Crystal & Case & Functional & Remark & Result \\
\hline
am-Ga$_2$O$_3$ & O atom (bonded to 3 Ga; 3.71 Å from the defect) at interstitial H (charge -1; as a hydroxyl; nearest metals Ga at 2.5 Å, Ga at 2.5 Å, Ga at 2.6 Å, Ga at 2.7 Å and Ga at 2.7 Å) & LAK on r²SCAN geometries & such values missed their lab check; a learned potential made the glass; metals trap two of the electrons, and in HSE06 such forms are almost never as stable as charge +1; includes a lasting rearrangement of the glass & NQCC C_Q for ¹⁷O 5.79 MHz \\
amorphous In-Ga-Zn-O (In:Ga:Zn = 10:1:1) & O atom (bonded to 4 In; 3.11 Å from the defect) at an O vacancy holding two H (charge 0; as two H on metals; the missing O was bonded to 4 In; nearest metals In at 2.1 Å, In at 2.2 Å, In at 2.3 Å, In at 2.3 Å and In at 3.4 Å) & r2SCAN meta-GGA & such values missed their lab check; a learned potential made the glass & NQCC C_Q for ¹⁷O 1.84 MHz; asymmetry parameter of the nuclear quadrupole interaction 0.85 \\
amorphous In-Ga-Zn-O (In:Ga:Zn = 4:2:3) & O atom (bonded to 3 In and 1 Zn; 3.19 Å from the defect) at interstitial H (charge -1; as H on metal; nearest metals Zn at 1.7 Å, Zn at 1.8 Å, In at 2.4 Å, In at 3.2 Å and Ga at 3.2 Å) & r2SCAN meta-GGA & such values missed their lab check; a learned potential made the glass; usually not the lowest form at this charge; includes a lasting rearrangement of the glass & NQCC C_Q for ¹⁷O 2.66 MHz; asymmetry parameter of the nuclear quadrupole interaction 0.20 \\
amorphous In-Ga-Zn-O (In:Ga:Zn = 2:1:1) & O atom (neighbours Ga at 2.01 Å (which has 5 O), In at 2.03 Å (4 O), In at 2.27 Å (5 O), In at 2.27 Å (5 O); 2.59 Å from the defect) at an O vacancy (charge 0; the missing O was bonded to 4 In; nearest metals In at 1.7 Å, In at 1.9 Å, In at 2.4 Å, In at 2.7 Å and In at 3.6 Å) & LAK on r²SCAN geometries & such values missed their lab check; a learned potential made the glass & NQCC C_Q for ¹⁷O -2.01 MHz; asymmetry parameter of the nuclear quadrupole interaction 0.53 \\
non-crystalline Ga-Zn oxide of metal composition Ga:Zn = 1:5 & O atom (bonded to 4 Zn; 2.89 Å from the defect) at an O vacancy holding one H (charge -1; as H on metal; the missing O was bonded to 4 Zn; nearest metals Zn at 1.7 Å, Zn at 2.1 Å, Zn at 2.2 Å, Zn at 2.7 Å and Ga at 3.1 Å) & LAK on r²SCAN geometries & such values missed their lab check; a learned potential made the glass; it may ionize in a larger cell; metals trap two of the electrons, and in HSE06 such forms are almost never as stable as charge +1 & NQCC C_Q for ¹⁷O 2.51 MHz \\
amorphous In-Ga-Zn oxide (In:Ga:Zn = 2:2:1) & O atom (bonded to 2 In and 2 Zn at 1.93 to 2.31 Å), defect-free, quenched sample 1 & r²SCAN with semicore states & such values missed their lab check; a learned potential made the glass & NQCC C_Q for ¹⁷O 3.01 MHz \\
amorphous In-Ga-Zn-O (In:Ga:Zn = 2:3:1) & O atom (bonded to 1 In, 1 Ga and 1 Zn; to 1 In, 2 Ga and 1 Zn without the defect; 3.30 Å from the defect) at an O vacancy (charge +2; the missing O was bonded to 2 Ga and 1 Zn; nearest metals Zn at 1.6 Å, Ga at 2.4 Å, Ga at 2.7 Å, Zn at 3.5 Å and Ga at 3.5 Å) & r2SCAN meta-GGA & such values missed their lab check; a learned potential made the glass; the sign means little, as η is near 1 & NQCC C_Q for ¹⁷O 1.42 MHz; asymmetry parameter of the nuclear quadrupole interaction 0.94 \\
non-crystalline Ga-Zn oxide of metal composition Ga:Zn = 1:1 & O atom (bonded to 1 Ga and 3 Zn; 3.85 Å from the defect) at an O vacancy holding one H (charge -1; as H on metal; the missing O was bonded to 1 Ga and 3 Zn; nearest metals Ga at 1.5 Å, Zn at 1.7 Å, Zn at 1.8 Å, Zn at 2.0 Å and Ga at 3.3 Å) & HSE06 on r²SCAN geometries & such values missed their lab check; a learned potential made the glass; metals trap two of the electrons, and in HSE06 such forms are almost never as stable as charge +1 & NQCC C_Q for ¹⁷O -3.20 MHz \\
amorphous In-Ga-Zn-O (In:Ga:Zn = 1:3:2) & O atom (bonded to 2 Ga and 1 Zn at 1.86 to 1.99 Å), undefected host, quenched structure no. 3 & HSE06 on r²SCAN geometries & such values missed their lab check; a learned potential made the glass & NQCC C_Q for ¹⁷O 4.56 MHz \\
amorphous In-Ga-Zn-O (In:Ga:Zn = 2:1:2) & O atom (bonded to 2 In and 1 Zn; 3.79 Å from the defect) at interstitial H (charge -1; as H on metal; nearest metals Zn at 1.8 Å, In at 1.9 Å, Zn at 2.4 Å, In at 3.3 Å and Zn at 3.4 Å) & r2SCAN meta-GGA & such values missed their lab check; a learned potential made the glass; usually not the lowest form at this charge & NQCC C_Q for ¹⁷O -3.14 MHz; asymmetry parameter of the nuclear quadrupole interaction 0.53 \\
a-InGaZnO$_4$ obtained at a quenching rate of 3 K ps⁻¹ & O atom (bonded to 2 Ga and 2 Zn at 1.87 to 2.13 Å), undefected host, quenched structure no. 2 & LAK on r²SCAN geometries & such values missed their lab check; a learned potential made the glass & NQCC C_Q for ¹⁷O -2.81 MHz \\
amorphous In-Ga-Zn-O (In:Ga:Zn = 1:1:4) & O atom (bonded to 1 In, 1 Ga and 2 Zn; 2.85 Å from the defect) (the lower in coupling of 2 such) at an O vacancy (charge 0; the missing O was bonded to 1 Ga and 2 Zn; nearest metals Ga at 1.5 Å, Zn at 1.7 Å, Zn at 1.7 Å, Zn at 3.4 Å and Zn at 3.4 Å) & HSE06 on r²SCAN geometries & such values missed their lab check; a learned potential made the glass & NQCC C_Q for ¹⁷O 1.75 MHz \\
non-crystalline In-Zn oxide of metal composition In:Zn = 1:3 & O atom (bonded to 3 Zn at 1.86 to 1.95 Å), undefected host, quenched structure no. 1 & r2SCAN meta-GGA & such values missed their lab check; a learned potential made the glass & NQCC C_Q for ¹⁷O 2.87 MHz; asymmetry parameter of the nuclear quadrupole interaction 0.39 \\
non-crystalline In-Ga oxide of metal composition In:Ga = 3:1 & O atom (bonded to 3 In and 1 Ga at 2.10 to 2.41 Å), undefected host, quenched structure no. 4 & LAK on r²SCAN geometries & such values missed their lab check; a learned potential made the glass & NQCC C_Q for ¹⁷O 3.55 MHz \\
amorphous In-Zn oxide (In:Zn = 1:5) & O atom (bonded to 2 In and 2 Zn; 3.77 Å from the defect) at an O vacancy holding two H (charge +2; as one H on metal and a hydroxyl; the missing O was bonded to 1 In and 3 Zn; nearest metals Zn at 1.9 Å, Zn at 2.2 Å, In at 2.3 Å, Zn at 2.8 Å and Zn at 3.1 Å) & r2SCAN meta-GGA & such values missed their lab check; a learned potential made the glass; the sign means little, as η is near 1 & NQCC C_Q for ¹⁷O -2.11 MHz; asymmetry parameter of the nuclear quadrupole interaction 0.93 \\
am-In$_2$O$_3$ & O atom (bonded to 4 In at 2.05 to 2.20 Å), undefected host, quenched structure no. 1 & r²SCAN with semicore states & such values missed their lab check; a learned potential made the glass & NQCC C_Q for ¹⁷O 3.05 MHz \\
amorphous In-Ga-Zn oxide (In:Ga:Zn = 5:1:6) & O atom (bonded to 1 In and 3 Zn; 2.66 Å from the defect) at an O vacancy (charge 0; the missing O was bonded to 1 In and 3 Zn; nearest metals In at 1.5 Å, Zn at 1.5 Å, Zn at 2.4 Å, Zn at 2.9 Å and In at 3.5 Å) & LAK on r²SCAN geometries & such values missed their lab check; a learned potential made the glass; it may ionize in a larger cell & NQCC C_Q for ¹⁷O 3.18 MHz \\
amorphous In-Ga-Zn-O (In:Ga:Zn = 1:1:2) & O atom (bonded to 1 In, 1 Ga and 2 Zn; 2.96 Å from the defect) at an O vacancy holding one H (charge +1; as H on metal; the missing O was bonded to 1 Ga and 2 Zn; nearest metals Zn at 1.7 Å, Zn at 1.8 Å, Ga at 2.6 Å, Zn at 3.1 Å and Ga at 3.2 Å) & r2SCAN meta-GGA & such values missed their lab check; a learned potential made the glass & NQCC C_Q for ¹⁷O 3.13 MHz; asymmetry parameter of the nuclear quadrupole interaction 0.73 \\
amorphous In-Ga-Zn-O (In:Ga:Zn = 1:2:1) & O atom (bonded to 3 Ga; 3.12 Å from the defect) at an O vacancy holding one H (charge -1; as H on metal; the missing O was bonded to 3 Ga; nearest metals Ga at 1.4 Å, Zn at 2.0 Å, Ga at 2.3 Å, Zn at 3.0 Å and Ga at 3.2 Å) & r2SCAN meta-GGA & such values missed their lab check; a learned potential made the glass; metals trap two of the electrons, and in HSE06 such forms are almost never as stable as charge +1 & NQCC C_Q for ¹⁷O 5.35 MHz; asymmetry parameter of the nuclear quadrupole interaction 0.39 \\
non-crystalline In-Ga oxide of metal composition In:Ga = 1:5 & O atom (bonded to 2 In and 2 Ga; 2.84 Å from the defect) at interstitial H (charge +1; as a hydroxyl; nearest metals Ga at 2.3 Å, Ga at 2.4 Å, Ga at 2.5 Å, In at 3.1 Å and In at 3.2 Å) & r2SCAN meta-GGA & such values missed their lab check; a learned potential made the glass & NQCC C_Q for ¹⁷O 2.13 MHz; asymmetry parameter of the nuclear quadrupole interaction 0.74 \\
amorphous In-Ga-Zn oxide (In:Ga:Zn = 3:1:2) & O atom (bonded to 3 In and 1 Zn at 1.95 to 2.25 Å), defect-free, quenched sample 2 & HSE06 on r²SCAN geometries & such values missed their lab check; a learned potential made the glass & NQCC C_Q for ¹⁷O -1.91 MHz \\
amorphous In-Ga-Zn oxide (In:Ga:Zn = 1:3:6) & O atom (bonded to 2 Ga and 2 Zn at 1.85 to 2.16 Å), defect-free, quenched sample 3 & HSE06 on r²SCAN geometries & such values missed their lab check; a learned potential made the glass & NQCC C_Q for ¹⁷O 3.88 MHz \\
non-crystalline In-Zn oxide of metal composition In:Zn = 5:1 & O atom (bonded to 2 In and 1 Zn; to 3 In and 1 Zn without the defect; 2.20 Å from the defect) at interstitial H (charge -1; as a hydroxyl; nearest metals Zn at 2.4 Å, Zn at 2.5 Å, In at 2.7 Å, In at 2.7 Å and In at 3.5 Å) & r2SCAN meta-GGA & such values missed their lab check; a learned potential made the glass; it may ionize in a larger cell; metals trap two of the electrons, and in HSE06 such forms are almost never as stable as charge +1; includes a lasting rearrangement of the glass & NQCC C_Q for ¹⁷O -3.79 MHz; asymmetry parameter of the nuclear quadrupole interaction 0.78 \\
non-crystalline Ga-Zn oxide of metal composition Ga:Zn = 2:1 & O atom (bonded to 2 Ga and 1 Zn; 2.58 Å from the defect) at an O vacancy holding one H (charge -1; as H on metal; the missing O was bonded to 3 Ga; nearest metals Ga at 1.4 Å, Ga at 1.6 Å, Ga at 2.2 Å, Ga at 3.4 Å and Zn at 3.4 Å) & LAK on r²SCAN geometries & such values missed their lab check; a learned potential made the glass; metals trap two of the electrons, and in HSE06 such forms are almost never as stable as charge +1 & NQCC C_Q for ¹⁷O 5.40 MHz \\
non-crystalline In-Zn oxide of metal composition In:Zn = 1:1 & O atom (bonded to 2 In and 3 Zn; 3.04 Å from the defect) at an O vacancy holding two H (charge 0; as two H on metals; the missing O was bonded to 2 In and 1 Zn; nearest metals Zn at 1.9 Å, In at 2.0 Å, In at 2.1 Å, In at 3.1 Å and In at 3.4 Å) & r2SCAN meta-GGA & such values missed their lab check; a learned potential made the glass; includes a lasting rearrangement of the glass & NQCC C_Q for ¹⁷O 1.34 MHz; asymmetry parameter of the nuclear quadrupole interaction 0.42 \\
non-crystalline In-Zn oxide of metal composition In:Zn = 1:2 & O atom (bonded to 2 In and 2 Zn; 3.01 Å from the defect) at an O vacancy (charge +2; the missing O was bonded to 3 In and 2 Zn; nearest metals Zn at 2.2 Å, In at 2.4 Å, In at 2.4 Å, Zn at 2.4 Å and In at 2.6 Å) & HSE06 on r²SCAN geometries & such values missed their lab check; a learned potential made the glass & NQCC C_Q for ¹⁷O 1.78 MHz \\
amorphous In-Ga-Zn-O (In:Ga:Zn = 5:1:3) & O atom (bonded to 3 In and 1 Zn; 3.55 Å from the defect) at interstitial H (charge -1; as a hydroxyl; nearest metals Zn at 2.6 Å, In at 2.8 Å, In at 2.9 Å, In at 3.1 Å and In at 3.1 Å) & r2SCAN meta-GGA & such values missed their lab check; a learned potential made the glass; metals trap two of the electrons, and in HSE06 such forms are almost never as stable as charge +1; includes a lasting rearrangement of the glass; the sign means little, as η is near 1 & NQCC C_Q for ¹⁷O 2.54 MHz; asymmetry parameter of the nuclear quadrupole interaction 0.99 \\
amorphous In-Ga-Zn-O (In:Ga:Zn = 3:1:1) & O atom (bonded to 2 In and 1 Ga at 1.82 to 2.13 Å), undefected host, quenched structure no. 3 & HSE06 on r²SCAN geometries & such values missed their lab check; a learned potential made the glass & NQCC C_Q for ¹⁷O 4.44 MHz \\